compound  symmetry  system  method  remark  result
a shorted capacitor of wurtzite Al0.67Sc0.33N (0001) between Ti-ended TiN(111) electrodes  -  8 cation planes thick, ordered alloy with zigzag chains of the rarer cation, rock-salt TiN strained to fit the film, single domain, with In in place of all the outermost cations at its top interface, polarized toward the top interface, at the interface that the polarization points toward  r2SCAN+rVV10  not checked against measurements; the electrode is strained by up to 5.6%; an interface reacted; the film reconstructed here  N(film)–Ti(electrode) contacts per unit interface area 32.6 per nm²; min. contact length (film N to electrode Ti) 1.95 Å; mean contact distance d(N_film–Ti_electrode) 1.98 Å; In(film)–Ti(electrode) contacts per unit interface area 25.3 per nm²; min. contact length (film In to electrode Ti) 2.87 Å; mean contact distance d(In_film–Ti_electrode) 3.19 Å
molybdenum disilicide  I4/mmm  vacancy-mediated iridium diffusion, substitutional on the Mo site, paired with V_Mo  r²SCAN  not checked against measurements; an upper bound; activation energies built on it missed their lab check  migration barrier within the (001) plane 6.24 eV; upper bound on the 3D migration barrier 9.14 eV; peak energy of the highest impurity–vacancy exchange step, measured from the most strongly bound impurity–vacancy pair 4.40 eV
W  Pm-3n  Ni migration by the vacancy mechanism, on W's site, paired with a vacancy of W  r²SCAN  -  net atomic charge of Ni from Bader analysis, lowest-energy state -0.60 e; μ(Ni) in the lowest-energy state 0 μB; ΔV_rel (ground state) -12.0 Å³; d_min(Ni-W) in the lowest-energy configuration 2.74 Å
Rh(cyclo[CCHCHCHCH])(cod) adsorbed on Rh(100)  -  cod: 1,5-cyclooctadiene  r2SCAN+rVV10//rev-vdW-DF2  the same calculation in rev-vdW-DF2 missed its lab check; an adsorbate's ring lies on the surface, and has nearly left its metal  formation energy E_f with respect to solid rhodium and gaseous CH4 and H2 11.33 eV
surface step Si2H6* + Cl* → SiH3SiH2* + HCl* on the Si-terminated Mo3Si(110) surface carrying 8.9 preadsorbed Cl per nm²  -  in-plane cell area 1.35 nm²  rev-vdW-DF2  this method missed its lab check on clean surfaces' barriers; an adsorbed state may be short-lived; the layer rearranges into a higher form than its reference, and a lower one may exist; the barrier may be too high, as the path starts above the reactants' lowest state; the surface itself rearranges  energy barrier measured from the isolated adsorbed reactants 1.66 eV
outward hopping of Si at the Al termination of Al3Ti(110)  -  initial state: most stable subsurface site down to 2.15 Å, final state: most stable surface site, 1.4 Si atoms nm⁻²  BEEF-vdW on rescaled rev-vdW-DF2 geometries  not checked against measurements; metastable, as a structure with a displaced host atom lies over 1 eV lower; the saddle leads to a state with a displaced host atom; not the effective barrier, as the route passes a lower minimum that would trap the atom  E_TS − E_IS without zero-point energy 0.16 eV
(0001)-oriented beta-Si3N4 with surface concentrations of 6.0 NH2/nm2 and 6.0 NH/nm2  -  reaction N-H* + Cu(hfac)(vtms) → N-Cu(vtms)* + Hhfac (first ligand exchange; vtms = vinyltrimethylsilane), in-plane supercell area of 1.50 nm²  HSE06-D3(BJ)//r2SCAN+rVV10  r2SCAN+rVV10 missed its lab check on barriers; the saddle may be that of another motion  energy barrier relative to the adsorbed reactants 2.02 eV; transition-state energy relative to the separated reactants 0.64 eV; reverse barrier height measured from the adsorbed product state 0.09 eV; overall ΔE‡ including the desorption step (greatest rise from any state to any that follows it) 2.49 eV
reaction intermediate for Si–Ge bond cleavage by HF2⁻ in the SiGe cluster model SiH2(GeH3)-GeH3 in aqueous solution  -  1 further explicit water, etchant at 1 mol/L, associative path; at this point: adduct  B3LYP-D4/C-PCM  -  Si-Ge bond distance (bond to the leaving group) 2.540 Å; length of the new Si-F bond 1.862 Å; angle between the newly bound group and the leaving group at the reaction center 177 °
the reaction Ni(CH2CHCH2)* → Ni* + CH2CHCH2* on Al-terminated Ni2Al3(10-11)  -  -  harmonic transition-state theory on r2SCAN+rVV10//rev-vdW-DF2  the same calculation in rev-vdW-DF2 missed its lab check on barriers  log10 of the forward rate constant in s⁻¹ at 200 °C 1.1; log10 of the forward rate constant in s⁻¹ at 300 °C 3.1; log10 of the forward rate constant in s⁻¹ at 400 °C 4.6; common logarithm of the rate constant of the back reaction in s⁻¹ per site, at 300 °C and unit coverages 6.8
cleavage of SiH2I2* into SiH2I* and I* on CoSi(100) with Co/Si termination and 5.1 preadsorbed I per nm²  -  in-plane cell area 1.17 nm²  harmonic transition-state theory on optB88-vdW//rev-vdW-DF2  the same calculation in rev-vdW-DF2 missed its lab check on clean surfaces' barriers; the layer rearranges into a higher form than its reference, and a lower one may exist; the search may have missed a lower arrangement of the layer; only an estimate, as no saddle converged  common logarithm of the rate constant of the back reaction in s⁻¹ per site, at 300 °C and unit coverages 9.6
amorphous SiO2 with 4.1 × 10¹⁴ OH groups/cm²  -  reaction O-H* + O-Ti(C5H5)(NMe2)2* → (O)2Ti(C5H5)(NMe2)* + HNMe2 (later ligand exchange; following O-H* + TiCp(NMe2)3 → O-Ti(C5H5)(NMe2)2* + HNMe2; the grafted Ti is bonded to one O of the surface), in-plane supercell area of 1.45 nm²  HSE06-D3(BJ)//r2SCAN+rVV10  r2SCAN+rVV10 missed its lab check on barriers; one patch of a glass that a learned potential made  energy barrier 0.33 eV; reverse barrier height measured from the adsorbed product state 0.65 eV; overall ΔE‡ including the desorption step (greatest rise from any state to any that follows it) 0.34 eV
clean Ti(0001) single-crystal surface  -  ordered monolayer of the thiol C4H10S (R-SH → RS* + ½ H2, R = butyl), 2-molecule cell, 5.39 molecules/nm²  optB88-vdW on rev-vdW-DF2 geometries  not checked against measurements; r2SCAN+rVV10's magnetism here may be an artefact; noisy by about 0.05 eV  work function of the surface without the monolayer 4.58 eV
bare Mo(110)  -  band of the skeletal bend at CH bonded to two C and two Mo (mixed with the bend of CH bonded to two C and two Mo; the higher in wavenumber of 2 such; one mode per cell) at the reacting site before the step C5H5* + H* → CpH (earlier: CpH dissociates at a bond to H), 1.1 nm² cell  r2SCAN+rVV10  not checked against measurements  IR band intensity per simulation cell (electric field along the surface normal) 0.0 km/mol
IrAl  Pm-3m  interstitial O next to a vacancy of Al  GGA-PBEsol  not checked against measurements; a lower pair with a displaced host atom isn't counted; may not be converged with the cell's size; only metastable, as the same atoms are lower as a pair  E_f − E_f,min for O sites, Ir-rich limit bounded by zero native defect formation energy 2.43 eV; E_f − E_f,min for O sites, Al-rich limit bounded by zero native defect formation energy 2.76 eV; E_f − E_f,min for O sites at mid-range chemical potentials 2.59 eV
reaction Hf(N(CH3)2)2* + H* → Hf(N(CH3)2)* + HN(CH3)2* on Hf/N-terminated HfN(100)  -  -  harmonic transition-state theory on rev-vdW-DF2  this method missed its lab check on barriers; the saddle is only one stage's, and another may be higher; a much lower path may exist; DFT didn't follow the whole path  log10(k_f/s⁻¹) at 200 °C, per site at unit coverages -12.6; log10(k_f/s⁻¹) at 300 °C, per site at unit coverages -8.0; log10(k_f/s⁻¹) at 400 °C, per site at unit coverages -4.8; common logarithm of the rate constant of the back reaction in s⁻¹ per site, at 300 °C and unit coverages 8.1
isolated Zn adatom on Au(100)  -  -  transition-state theory on PBEsol with r2SCAN+rVV10's prefactor  the same calculation in r2SCAN+rVV10 missed its lab check on barriers  hopping rate per path in the easiest direction at 25 °C 23 s⁻¹; hopping rate per path in the easiest direction at 100 °C 4500 s⁻¹; hopping rate per path in the easiest direction at 250 °C 1.8e+06 s⁻¹; hopping rate per path in the easiest direction at 400 °C 5.1e+07 s⁻¹
amorphous In-Ga-Zn-O (In:Ga:Zn = 4:2:3)  -  In atom (with a share of the trapped electrons; neighbours O at 2.10, 2.13, 2.16 and 2.24 Å; nearest metal In at 2.83 Å; 2.65 Å from the defect) at interstitial H (charge -1; as a hydroxyl; nearest metals Zn at 2.4 Å, In at 2.7 Å, In at 2.8 Å, In at 2.8 Å and Ga at 3.4 Å)  LAK ΔSCF on r2SCAN geometries  not checked against measurements; a learned potential made the glass; it may ionize in a larger cell; metals trap two of the electrons, and in HSE06 such forms are almost never as stable as charge +1; includes a lasting rearrangement of the glass; without the cell's charged background, about 0.2 eV higher per unit of positive charge  ΔBE(In 3d) relative to the In mean in the defect-free film -0.15 eV
EtSH adsorbed on bare amorphous HfO2  -  coverage 0.84 per nm², reacted: split into C2H5S (on Hf) and H (on O), 1 S-H bond opened  HSE06-D3//r2SCAN+rVV10  not checked against measurements; one small patch, and a learned potential made the glass; other products may be lower  reactive chemisorption energy, gas-phase reference (negative = exothermic) -2.29 eV
vanadium mononitride  P-6m2  vacancy-mediated cadmium diffusion, at a V lattice site with a paired V vacancy, rich limits bounded by the pure elements or by spontaneously forming vacancies, no competing compounds included  r²SCAN  this method missed its lab check; a structure wasn't relaxed in its final electronic state; diffusion in real samples may be far faster  activation energy for diffusion including vacancy formation in the vanadium-rich limit 6.49 eV; activation energy for diffusion including vacancy formation in the nitrogen-rich limit 3.78 eV
amorphous In-Ga-Zn oxide (In:Ga:Zn = 1:3:6)  -  Zn atom (neighbours O at 1.95, 1.98 and 2.12 Å; H at 1.57 Å; nearest metal Zn at 2.58 Å; 1.57 Å from the defect) at interstitial H (charge -1; as H on metal; nearest metals Zn at 1.6 Å, Zn at 1.8 Å, Zn at 2.6 Å, Ga at 2.9 Å and Ga at 3.4 Å)  r²SCAN  such values missed their lab check; a learned potential made the glass; usually not the lowest form at this charge; includes a lasting rearrangement of the glass  C_Q(⁶⁷Zn) -24.5 MHz; quadrupole asymmetry parameter η 0.83
alpha-germanium  -  Vac_Ge–H_i complex, at the measured lattice, charge 0, spin 1/2, about Cs symmetry, nucleus: Ge with 4 Ge at 2.45 Å, 4.14 Å from the atom with the most spin  HSE  probably depends on the cell's size; sensitive to the k-mesh  Voronoi spin population of the atom 0.033 electrons; net s-electron spin within the atom's projector augmented-wave sphere 0.002 electrons; l = 1 component of the spin population in the atom's PAW sphere 0.019 electrons; integrated d spin density inside the atomic PAW sphere 0.001 electrons
amorphous InZnO_x (In/Zn = 1/5)  -  metal with a share of the trapped electrons at interstitial H (charge -1; with two electrons trapped on metals)  HSE06 ΔSCF on r2SCAN geometries  not checked against measurements; a learned potential made the glass; most sites may ionize in a larger cell; most sites include a lasting rearrangement of the glass; most sites are probably less stable than at charge +1  dispersion (1 s.d.) of indium 3d core-level shifts among the 14 such sites occupied by indium 0.33 eV
HCO on CH2CHCH2/Ir(211) at a precoverage of 1.8 CH2CHCH2/nm²  -  in-plane cell area 1.09 nm²  optB88-vdW//rev-vdW-DF2  the same calculation in rev-vdW-DF2 missed its lab check on clean surfaces  formation energy w.r.t. CH4(g) + H2O(g) + H2(g) 0.64 eV; change in E_ads with respect to the pristine surface (positive = less strongly bound) 0.04 eV
hydroxylated (-111) face of monoclinic-phase ZrO2 bearing 4.5 bridging OH groups per square nanometer  -  surface Zr atom (bonded to 7 O, and to O of the adsorbate; 1.7 Å below the adsorbate-free surface's top heavy atom) beside adsorbed atomic O, at a coverage of 0.75/nm²  PBEsol ΔSCF on r2SCAN+rVV10 geometries  its lab check passed, but had no case like this; a bond of the surface opens; less sure for a transition metal in a compound  Zr 3d5/2 binding energy shift relative to the substrate peak 0.17 eV